Crystal & Space group & Case & Functional & Remark & Result & measured \\
\hline
La12Ni23Rh36Bi & P-6m2 & - & r2SCAN & - & shear modulus 69 GPa; Young's modulus 184 GPa & - \\
rhombohedral Sr$_3$(BO$_3$)$_2$ & R$\bar{3}$c & - & derived from HSE06, and from the study of self-trapping (r2SCAN, with the carrier's self-interaction removed), with any spin-orbit correction & - & calculated band gap, with any spin-orbit shift, less the depth of the self-trapped hole's level 4.16 eV & - \\
orthorhombic LaMoO$_3$ & Pnma & - & r2SCAN & - & volume 13.2 Å³/atom & - \\
tetragonal Nd$_5$GeS$_4$ & I4/m & - & r2SCAN+rVV10 & 93% if the elements aren't told apart & share of the equilibrium shape on its main form of face 59 % & - \\
tetragonal CsAlTe$_2$ & I4/mcm & - & r2SCAN+rVV10 & - & formation energy -0.98 eV/atom & - \\
AuCu3-type PrSn$_3$ & - & - & LDA & - & formation energy -0.56 eV/atom & formation enthalpy = -55.94 kcal/mol (AuCu3 type, 298 K, DTA) \\
rhombohedral CdGaAsS & R3m & - & r2SCAN+rVV10 & - & mean electron effective mass 0.09 m_e & - \\
monoclinic Ca$_2$Mg$_2$P$_3$ & C2/m & - & r2SCAN+rVV10 & - & net magnetic moment 0.00 μB/atom & - \\
orthorhombic Na$_2$AuSb$_2$ & Cmcm & - & r2SCAN+rVV10 & - & volume 26.8 Å³/atom & - \\
tetragonal CdIn$_2$SiN$_4$ & I$\bar{4}$2m & - & r2SCAN & - & bulk modulus 162 GPa & - \\
monoclinic Cd$_{24}$Zn$_7$TiO$_{32}$ & Cm & - & r2SCAN & - & net magnetic moment 0.00 μB/atom & - \\
monoclinic BeSiAsP & Cc & - & r2SCAN+rVV10 & - & formation energy -0.37 eV/atom & - \\
orthorhombic Sr$_2$CaAlO$_4$F & Fmmm & - & r2SCAN & - & net magnetic moment 0.00 μB/atom & - \\
rhombohedral Hf$_3$N & R$\bar{3}$c & $\mathrm{V_{N}}$ (q = 0) center & r2SCAN & - & energy of a vacancy of the most electronegative element 3.91 eV; change of the net moment by a vacancy 0.00 μB & - \\
tetragonal ZrFe$_2$Si$_2$ & I4/mmm & - & r2SCAN & - & bulk modulus 161 GPa & - \\
tetragonal SrZr$_3$N$_4$ & I4/mmm & - & r2SCAN & - & bulk modulus 210 GPa & - \\